Computed values

Task: estimate the r2SCAN ΔSCF result for an added Si atom (bonded to 3 N at 1.78 to 1.86 Å and 2 O at 1.83 to 1.86 Å; in the electrode's outer plane that the polarization points towards) at Si on Ti's site (in the electrode's outer plane that the polarization points towards) in a stack of o-phase Hf0.5Zr0.5O2 MIM stack (TiN(111) electrodes, O excess of 5.6 atoms nm⁻²) (remark: atoms' shifts narrowly missed their lab check; one small model of the interface; the oxide has a head-to-head domain wall; the oxide's binding energies are probably too high).
Answer: Si 2p core-electron binding energy (CEBE) from the Fermi level, with one-line calibration to experiment 102.38 eV